Computed values

With r2SCAN+rVV10, we obtain for tetragonal P42/nmc ZrO2 co-doped with Ga on 6.25% of cation sites and F on 3.12% of anion sites (stress-free, one quasi-random Zr30Ga2O62F2 cell) a volume per cation site of 33.63 Å³.